DFT results

compound & space group & case & method & remark & result \\
\hline
ZrMoAl6 & P4/mmm & Nb substituting for Zr, 1 in 4 & HSE06 & - & density of electronic states g(E) within roughly 0.4 eV on either side of the Fermi level 0.202 states/eV per atom \\
ordered Ni7Ga0.5Al0.5 & P4/mmm, no. 123 & neutral missing Ni atom (site 2 of 5), 32-atom simulation cell & PBEsol & - & density of electronic states g(E) within roughly 0.4 eV on either side of the Fermi level 1.306 states/eV per atom; near-E_F spin polarization -39.16 %; total spin moment per cell 11.25 μ_B; largest local magnetic moment (spin contribution) 0.569 μ_B \\
Co4Pt5Ni & P4/mmm & Mn substituting for Co (site 2 of 2), 25% Mn & HISS & - & density of electronic states g(E) within roughly 0.4 eV on either side of the Fermi level 0.317 states/eV per atom; near-E_F spin polarization -34.03 %; total spin moment per cell 13.9 μ_B; largest local magnetic moment (spin contribution) 4.393 μ_B \\
yttrium zirconium phosphide (YZrP2) & R-3m, no. 166 & neutral P interstitial, 28-atom simulation cell & HSE06 & - & density of electronic states g(E) within roughly 0.4 eV on either side of the Fermi level 0.301 states/eV per atom \\
Ba-Mg-Zn-Ga compound BaMgZnGa2 & I-4m2, no. 119 & - & r²SCAN+D3(BJ) & - & density of electronic states g(E) within roughly 0.4 eV on either side of the Fermi level 0.448 states/eV per atom \\
Ca-Co-Ga compound CaCoGa4 & P21/m, no. 11 & - & r²SCAN+rVV10 & - & density of electronic states g(E) within roughly 0.4 eV on either side of the Fermi level 0.497 states/eV per atom \\
Au2Zn3 & P-3m1 & - & MVS & - & density of electronic states g(E) within roughly 0.4 eV on either side of the Fermi level 0.326 states/eV per atom \\
MoCrC2 & P-3m1 & Ni substituting for Cr (site 1 of 2), 1 in 8 & r2SCAN & - & density of electronic states g(E) within roughly 0.4 eV on either side of the Fermi level 0.499 states/eV per atom \\
MgTiCu4In2 & P4/mmm & - & TM & - & density of electronic states g(E) within roughly 0.4 eV on either side of the Fermi level 0.356 states/eV per atom \\
Heusler FeCo2Ge & Fm-3m, no. 225 & Mg incorporated on the Co sublattice, 6.25% Mg-doped & r²SCAN-L & - & density of electronic states g(E) within roughly 0.4 eV on either side of the Fermi level 0.806 states/eV per atom; near-E_F spin polarization -59.53 %; total spin moment per cell 43.7 μ_B; largest local magnetic moment (spin contribution) 2.933 μ_B \\
Ru-Co-Ni compound Ru2Co3Ni2 & Cm, no. 8 & neutral missing Ni atom (next to 6 Co, 2 Ni and 4 Ru), 28-atom simulation cell & HISS & doubtful: the cells may be in different spin or electronic states, so their differences needn't come from the stated change & density of electronic states g(E) within roughly 0.4 eV on either side of the Fermi level 0.280 states/eV per atom; near-E_F spin polarization -26.02 %; total spin moment per cell 44.84 μ_B; largest local magnetic moment (spin contribution) 2.337 μ_B \\
Ca-Zn-Sn compound Ca2ZnSn & P4/mmm, no. 123 & neutral missing Sn atom, 32-atom simulation cell & r2SCAN & - & density of electronic states g(E) within roughly 0.4 eV on either side of the Fermi level 0.442 states/eV per atom \\
La-Ag-Zn compound LaAg4Zn8 & C2/m, no. 12 & neutral missing Zn atom (site 4 of 4), 26-atom simulation cell & BEEF-vdW & - & density of electronic states g(E) within roughly 0.4 eV on either side of the Fermi level 0.420 states/eV per atom \\
platinum tin tantalum selenide (PtSnTa2Se8) & P3m1, no. 156 & neutral missing Ta atom (site 2 of 2), 36-atom simulation cell & r2SCAN & - & density of electronic states g(E) within roughly 0.4 eV on either side of the Fermi level 0.314 states/eV per atom \\
WC-type tantalum mononitride & - & - & vdW-DF-cx & - & density of electronic states g(E) within roughly 0.4 eV on either side of the Fermi level 0.065 states/eV per atom \\
tantalum vanadium silicide (TaVSi) & Pnma, no. 62 & Al incorporated on the Si sublattice, 1 in every 8 substituted & r²SCAN+SOC & - & density of electronic states g(E) within roughly 0.4 eV on either side of the Fermi level 0.381 states/eV per atom \\
ordered Sn0.3125Ge0.6875 & P1, no. 1 & neutral missing Ge atom (site 11 of 11), 48-atom simulation cell & HISS & doubtful & density of electronic states g(E) within roughly 0.4 eV on either side of the Fermi level 0.141 states/eV per atom \\
Fe-Co-Pd compound Fe2Co19Pd9 & P-62m, no. 189 & intermediate pair & r²SCAN+rVV10 & - & density of electronic states g(E) within roughly 0.4 eV on either side of the Fermi level 0.824 states/eV per atom; near-E_F spin polarization -67.65 %; total spin moment per cell 44.05 μ_B; largest local magnetic moment (spin contribution) 3.215 μ_B; pair interaction energy (negative = attractive) -0.007 eV \\
nickel silicide (Ni31Si12) & P321, no. 150 & - & LAK & - & density of electronic states g(E) within roughly 0.4 eV on either side of the Fermi level 0.668 states/eV per atom \\
Nb-Mo-Ni-Al compound NbMoNi2Al4 & P-4m2, no. 115 & neutral missing Mo atom, 32-atom simulation cell & vdW-DF-cx & - & density of electronic states g(E) within roughly 0.4 eV on either side of the Fermi level 0.826 states/eV per atom \\
Cu3Au-type Ni3In & - & - & TM & - & density of electronic states g(E) within roughly 0.4 eV on either side of the Fermi level 0.900 states/eV per atom; near-E_F spin polarization -38.40 %; largest local magnetic moment (spin contribution) 0.298 μ_B \\
Ir-Rh-Al-Ga compound Ir3Rh15Al16Ga2 & P1, no. 1 & intermediate pair & SG4 & - & density of electronic states g(E) within roughly 0.4 eV on either side of the Fermi level 0.356 states/eV per atom \\
B5N4As & Imm2 & Ge substituting for B (next to 3 N), 1 in 25 & LDA & - & density of electronic states g(E) within roughly 0.4 eV on either side of the Fermi level 0.043 states/eV per atom \\
niobium tungsten carbide (Nb3WC4) & R-3m, no. 166 & - & HSE06 & - & density of electronic states g(E) within roughly 0.4 eV on either side of the Fermi level 0.296 states/eV per atom \\
SrPb3Cu2O4F4 & Amm2, no. 38 & - & PBEsol & - & density of electronic states g(E) within roughly 0.4 eV on either side of the Fermi level 0.293 states/eV per atom; energy relative to the composition-weighted average of Sr2CuO2F2 and Pb2CuO2F2 in their I4/mmm forms -2.987 meV atom⁻¹ \\
Ti3HfCN3 & Amm2 & Zr substituting for Ti (next to 1 C and 5 N), 16.7% Zr & mTASK & - & density of electronic states g(E) within roughly 0.4 eV on either side of the Fermi level 0.309 states/eV per atom \\
Zr-Co-Cu compound ZrCoCu2 & I4/mmm, no. 139 & neutral B in an interstitial position, 36-atom simulation cell & LDA & - & density of electronic states g(E) within roughly 0.4 eV on either side of the Fermi level 0.443 states/eV per atom \\
Sr-Ir-Zn compound SrIr5Zn7 & C2, no. 5 & Al incorporated on the Zn sublattice (next to 4 Ir and 6 Zn), 1 in every 14 substituted & r2SCAN & - & density of electronic states g(E) within roughly 0.4 eV on either side of the Fermi level 0.514 states/eV per atom \\
barium copper tin antimonide (Ba2Cu4SnSb3) & P-4m2, no. 115 & neutral B in an interstitial position, 30-atom simulation cell & r2SCAN & - & density of electronic states g(E) within roughly 0.4 eV on either side of the Fermi level 0.333 states/eV per atom \\
Sr-Mg-Zn compound Sr5MgZn2 & Fmmm, no. 69 & neutral missing Mg atom, 32-atom simulation cell & r²SCAN+SOC & - & density of electronic states g(E) within roughly 0.4 eV on either side of the Fermi level 1.058 states/eV per atom \\
Ir-Sn compound IrSn2 & Fm-3m, no. 225 & Sb incorporated on the Sn sublattice, 1 in every 16 substituted & AM05 & - & density of electronic states g(E) within roughly 0.4 eV on either side of the Fermi level 0.431 states/eV per atom \\
W3VS7Te & P3m1, no. 156 & Sb incorporated on the W sublattice (site 1 of 3), 1 in every 12 substituted & r²SCAN+D3(BJ) & - & density of electronic states g(E) within roughly 0.4 eV on either side of the Fermi level 0.181 states/eV per atom; near-E_F spin polarization -15.86 %; total spin moment per cell 4.469 μ_B; largest local magnetic moment (spin contribution) 1.041 μ_B \\